Computed values

| Crystal | Symmetry | System | Theory | Result |
|---|---|---|---|---|
| Ni15O16 | P-1 | - | r2SCAN | maximum on-site magnetic moment 1.59 Bohr magnetons; spontaneous magnetization 0.00 T; abs(P(E_F)) 0.00 %; E(lowest non-FM order) − E(FM) -112 meV per magnetic atom |
| TcBr3 | Pmmn | (001) surface | r²SCAN+rVV10 | surface energy 0.15 J m⁻² |
| Cs2KCdGaSe4 | P212121 | temperature: 300 | Boltzmann equation in PET-MAD, on a structure that the potential relaxed and DFT didn't | average lattice thermal conductivity at 300 K from the Boltzmann transport equation with a machine-learned potential 0.33 W/(m·K); κ_L along the highest-κ_L direction (BTE, MLIP, 300 K) 0.37 W/(m·K); smallest principal value of the MLIP-based BTE lattice thermal conductivity tensor at 300 K 0.27 W/(m·K); ratio of largest to smallest principal lattice thermal conductivity at 300 K from the phonon Boltzmann equation with a machine-learnt potential 1.36; average isotopically pure lattice thermal conductivity at 300 K (BTE, machine-learning potential) 0.33 W/(m·K); average phonon linewidth as a percentage of frequency at 300 K from a BTE calculation with a machine learning potential (MLP) 4.37 % |
| Co3SnGe2 | P6/mmm | - | r2SCAN | E_form -0.06 eV per atom |